DFT results

Within PBEsol, Sn_Ge (q = 0) (next to 1 Ge and 3 Sn) in ordered Sn0.5Ge0.25Si0.25 (P3m1) (32-atom cell) is found to have an electronic DOS in a window of about ±0.4 eV centered on the Fermi energy of 0.152 states/eV per atom.
V_Ta (q = 0) (site 1 of 2) in ordered Ta0.8Nb0.2N (P-6m2) (40-atom cell) was studied in PBEsol, where its electronic DOS in a window of about ±0.4 eV centered on the Fermi energy equals 0.205 states/eV per atom.
1T-NbS2 (P-3m1) (under +1% of biaxial strain in the (0001) plane) was studied in PBE+D3(BJ), where its electronic DOS in a window of about ±0.4 eV centered on the Fermi energy equals 0.514 states/eV per atom.
Within PBE+D3(BJ), Br_S in ordered Hf0.5Ti0.5SSe (P-3m1) (12.5% Br) is found to have an electronic DOS in a window of about ±0.4 eV centered on the Fermi energy of 0.329 states/eV per atom.
Within PBEsol, Ag substituting for Pt in FePt2Ni3 (P4/mmm) (25% Ag) is found to have an electronic DOS in a window of about ±0.4 eV centered on the Fermi energy of 1.206 states/eV per atom, a spin polarization P close to the Fermi level of -47.54 %, a net μ_spin per cell of 10.02 μ_B and a largest on-site spin moment of 2.730 μ_B.
Within PW91, W3MoSi8 (Cmmm) is found to have an electronic DOS in a window of about ±0.4 eV centered on the Fermi energy of 0.132 states/eV per atom.
Within r2SCAN+rVV10, Mo2WNbS8 (Pmm2) is found to have an electronic DOS in a window of about ±0.4 eV centered on the Fermi energy of 0.219 states/eV per atom.
Within PBE, a freestanding sheet of Fe2CrInO4Cl4 (remark: not the ground state) is found to have an electronic DOS in a window of about ±0.4 eV centered on the Fermi energy of 0.419 states/eV per atom, a spin polarization P close to the Fermi level of -21.28 %, a largest on-site spin moment of 3.548 μ_B and a mixing enthalpy ΔH_mix with respect to InCr3O4Cl4 and InFe3O4Cl4 in the same 2D structure of -7.159 meV atom⁻¹.
Within r2SCAN, V_Li (q = 0) (site 1 of 2) in InLi3 (I4/mmm) (32-atom cell) is found to have an electronic DOS in a window of about ±0.4 eV centered on the Fermi energy of 0.369 states/eV per atom.
Within PBEsol, La substituting for Th in ThPt2 (Fd-3m) (1 in 8) is found to have an electronic DOS in a window of about ±0.4 eV centered on the Fermi energy of 0.733 states/eV per atom.
Within LDA, Se_S (next to 2 Cd, 1 Co and 1 Sb) in CdCoSb2S2 (Pm) (1 in 8) is found to have an electronic DOS in a window of about ±0.4 eV centered on the Fermi energy of 0.364 states/eV per atom.
Within r2SCAN, Ni_Pt (site 2 of 3) in PdPt3Si4 (Pm) (1 in 12) is found to have an electronic DOS in a window of about ±0.4 eV centered on the Fermi energy of 0.249 states/eV per atom.
Within optB88-vdW, Sn_In (q = 0) (next to 10 In and 2 Sn) in SnIn5 (R32) (under +2% of biaxial strain in the (0001) plane, 24-atom cell) is found to have an electronic DOS in a window of about ±0.4 eV centered on the Fermi energy of 0.461 states/eV per atom.
Within PBE, Zr_La in LaB6 (Pm-3m) (1 in 4) is found to have an electronic DOS in a window of about ±0.4 eV centered on the Fermi energy of 0.136 states/eV per atom.
Within GFN1-xTB (tight binding), Mo substituting for W in NbWSe4 (P-6m2) (1 in 4) is found to have an electronic DOS in a window of about ±0.4 eV centered on the Fermi energy of 0.543 states/eV per atom.
Within PBEsol, Au_Li (q = 0) (next to 4 Ga and 4 Li) in GaAuLi2 (F-43m) (32-atom cell) is found to have an electronic DOS in a window of about ±0.4 eV centered on the Fermi energy of 0.291 states/eV per atom.
LiBa3N (P63/mmc) was studied in r2SCAN, where its electronic DOS in a window of about ±0.4 eV centered on the Fermi energy equals 0.734 states/eV per atom.
C_N in Zr2N (P42/mnm) (1 in 8) was studied in LDA, where its electronic DOS in a window of about ±0.4 eV centered on the Fermi energy equals 0.554 states/eV per atom.
Sn3GeSb4 (P-3m1) was studied in PBE, where its electronic DOS in a window of about ±0.4 eV centered on the Fermi energy equals 0.487 states/eV per atom.
Within revPBE, ordered Hf0.8Ti0.2N (R-3m) is found to have an electronic DOS in a window of about ±0.4 eV centered on the Fermi energy of 0.340 states/eV per atom.
Within PBE, C_B (next to 2 B) in NiCoB2 (Amm2) (25% C) (remark: doubtful: the average over energy may be far from the value at the Fermi level itself, and can even change the other way) is found to have an electronic DOS in a window of about ±0.4 eV centered on the Fermi energy of 0.478 states/eV per atom.
PbZrH3 (Cmcm) was studied in PBE, where its electronic DOS in a window of about ±0.4 eV centered on the Fermi energy equals 0.223 states/eV per atom.
Within r2SCAN, Ti3C2Si MAX phase is found to have an electronic DOS in a window of about ±0.4 eV centered on the Fermi energy of 0.296 states/eV per atom.
Within r2SCAN, HfZrRu2 (Fm-3m) is found to have an electronic DOS in a window of about ±0.4 eV centered on the Fermi energy of 0.265 states/eV per atom.